Simulation summary

orthorhombic mercury zinc selenide (HgZn$_{2}$Se$_{3}$) in Cmc2$_{1}$, bands: hse06, direction: fastest, kelvin: 300, field: 100, length: 50 by ensemble Monte Carlo (on r2SCAN's valleys corrected by HSE06) → peak electron drift velocity 1.75 10⁷ cm/s, electric field to reach 90% of the maximum electron drift velocity 16 kV/cm, electron peak-velocity field 21 kV/cm, drop in electron drift velocity from its peak to its value at twice the peak field 32 %, electron drift velocity at 100 kV/cm 0.72 10⁷ cm/s, mean electron energy ⟨E⟩ (F = 100 kV/cm) 1.113 eV